formula  case  method  remark  result
gas-phase dissociative ionization e⁻ + Rh(thd)(CO) → Rh(thd) + CO⁺ + 2 e⁻  thd: 2,2,6,6-tetramethyl-3,5-heptanedionato  r2SCAN-D4//ωB97X-D3(BJ)  not checked against measurements; a ground state's spin is unsure  thermodynamic energy threshold E_thr at 0 K 16.55 eV
gas-phase reaction [InH2(NMe2)]2 → 2 InH2(NMe2)  -  CCSD(T)//PBE0-D3(BJ)  not checked against measurements  enthalpy of dissociation at 298 K 206.9 kJ/mol